{"compound": "HfSnO4", "space_group": "Cmmm", "system": "neutral O vacancy (next to 1 Hf and 2 Sn), 24-atom cell", "method": "DFT (PBEsol)", "mean outward NN displacement Δr around the defect [Å]": -0.061, "greatest distance moved by any host atom [Å]": 0.169}
{"compound": "ZnSe", "system": "neutral Znᵢ center, 32-atom host supercell, Se-rich regime", "method": "DFT (PBE)", "defect formation enthalpy ΔH_f [eV]": 4.05}
{"compound": "ordered Sc₀.₈In₀.₂N", "space_group": "Immm", "system": "(010) facet, 4.6 Å slab", "method": "rev-vdW-DF2", "ionisation energy [eV]": 4.15}
{"compound": "Sc₅InN₆", "space_group": "C2/m", "system": "(100) facet, 4.8 Å slab", "method": "DFT (PBEsol)", "avg. NN distance r_NN [Å]": 2.195, "film thickness (nucleus to nucleus) [Å]": 3.197, "minimum nearest-neighbour distance [Å]": 2.153}
{"compound": "Al₂ClF₅", "space_group": "I4/mmm", "method": "DFT (r2SCAN)", "m_e* [m₀]": 0.50}
{"compound": "BiTaSe₄", "space_group": "Cm", "method": "MACE-MPA-0 (machine-learned potential)", "remark": "doubtful: it includes the strain energy of another functional's geometry", "heat of formation [eV atom⁻¹]": -0.44}
{"compound": "rock-salt CrN", "system": "(110) facet, 4.3 Å slab", "method": "PBE+D2", "remark": "not the ground state", "density of states within about 0.2 eV of the Fermi energy [states/eV per atom]": 0.706, "electron spin polarization in an energy window around E_F [%]": 55.18, "maximum site-projected spin moment [Bohr magnetons]": 1.963}
{"compound": "GaS", "system": "As(S) center in a sheet, 5.56% As-doped, at an in-plane biaxial strain of +1.2%", "method": "HSE03", "remark": "doubtful", "ionisation energy [eV]": 6.26}